Simulation summary

At the DFT (PBE) level, a sheet of TiSnSe4 in P2/m (1 layer) shows a work function of 5.64 eV.
At the DFT (PBE) level, the (10-10) surface of MgYTl in P-62m (19.6 Å film) shows a work function of 3.42 eV.
According to r2SCAN meta-GGA, the (11-20) face of NiFeMn in P3m1 (3.6 Å film) (remark: doubtful) has a work function of 4.47 eV.
According to DFT (PBEsol), the (10-11) face of α-zirconium in P63/mmc (12.1 Å film) has a work function of 3.94 eV. Measurements on Zr (P63/mmc) find a work function of 4 eV (polycrystal, preferred literature value).
According to DFT (PBEsol), the (0001) surface of Zr2Ta3 in R-3m (4.9 Å film) has a work function of 3.22 eV.
According to DFT (PBE), a slab cut parallel to the (001) plane of lanthanum monoselenide (about 9 Å thick) has a work function of 2.36 eV.
According to r2SCAN meta-GGA, the (1 0 0) face of Ru2ThGe2 in I4/mmm (6.4 Å film) has a work function of 4.13 eV.
At the DFT (PBEsol) level, the (1 0 0) face of Ga2In2K in I4/mmm (4.6 Å film) shows a work function of 3.31 eV.
According to PW91, a slab cut parallel to the (001) plane of Ag2Sc (about 14 Å thick, with Au for the outermost Ag) has a work function of 4.61 eV.
According to vdW-DF-cx, the (0001) face of SnCu3 in P63/mmc (8.5 Å film) (remark: doubtful) has a work function of 4.64 eV.
At the DFT (PBE) level, a slab cut parallel to the (100) plane of ordered Hf0.5Zr0.5Si (about 11 Å thick (on the ordered crystal's own axes), with Nb for the outermost Zr) shows a work function of 4.04 eV.
At the r2SCAN meta-GGA level, the (001) surface of Sn4Ge3 in C2/m (12.3 Å film) shows a work function of 4.29 eV.
According to r2SCAN meta-GGA, the (10-10) face of Ti3CN2 in P-3m1 (7.9 Å film) has a work function of 3.98 eV.
According to DFT (PBE), the (1 0 0) face of ordered Zr0.5Ti0.5GeSi in C2 (6.6 Å film) has a work function of 4.06 eV.
At the DFT (PBEsol) level, the (0 0 1) face of α-PtTi (19.3 Å film) shows a work function of 3.91 eV.
According to r2SCAN+rVV10, the (0 1 0) face of PdBa2O3 in Immm (6.2 Å film) has a work function of 3.35 eV.
According to DFT (PBEsol), the (0001) surface of hcp Ru in P63/mmc (12.9 Å film) has a work function of 5.16 eV. Measurements on it find a work function of 5.52 eV (single crystal, (0001) face, photoemission).
According to DFT-LDA, a neutral S vacancy (next to 2 Mo and 1 Re) in a sheet of ReMoS4 (36-atom cell) has a work function of 4.67 eV.
According to PBE+D3(BJ), a sheet of 2H-NbS2 in P63/mmc (1 layer) has a work function of 6.06 eV.
At the DFT (PBE) level, the (11-20) face of WC-type molybdenum mononitride in P-6m2 (5.7 Å film) shows a work function of 4.35 eV. Experimentally, MoN (phase not stated) has a work function of 5.33 eV (capacitor top electrode material).
At the DFT (PBEsol) level, the (10-10) face of Hf5Sc in P-62m (9.5 Å film) shows a work function of 3.29 eV.
According to DFT (PBE), a free-standing 2D crystal of ZnBeSi2C2S2 (remark: doubtful) has a work function of 4.16 eV.
According to DFT (PBEsol), the (1 1 0) face of β-brass (ZnCu) (8.2 Å film) has a work function of 4.76 eV.
According to DFT (PBEsol), the (0 1 0) face of IrTaSi in Pnma (3.8 Å film) has a work function of 4.79 eV.
At the DFT (PBE) level, the (1 1 0) face of CuTi in P4/mmm (7.4 Å film) shows a work function of 3.84 eV.
At the DFT (PBEsol) level, the (1 0 0) face of MnP-type platinum silicide (5.6 Å film) shows a work function of 5.16 eV. Experimentally, PtSi (Pnma) has a work function of 5.4 eV (300 K).
At the PBE+D3(BJ) level, a free-standing 2D crystal of In2SbBi in P4mm (1 layer) shows a work function of 4.64 eV.
According to DFT (PBEsol), the (10-10) face of NiAs-type chromium antimonide (6.8 Å film) has a work function of 4.84 eV.
According to DFT (PBEsol), the (1 0 0) face of InPd2Lu2 in P4/mbm (11.3 Å film) has a work function of 3.42 eV.
At the r2SCAN meta-GGA level, the (11-20) face of ordered W0.5Mo0.5N in P3m1 (8.7 Å film) shows a work function of 4.07 eV.
At the vdW-DF level, a (110) film of NiAl (about 8 Å thick, with Ga for the outermost Al) shows a work function of 4.57 eV.
At the DFT (PBE) level, the (11-20) surface of ScAl2P3 in P-6m2 (7.3 Å film) shows a work function of 4.78 eV.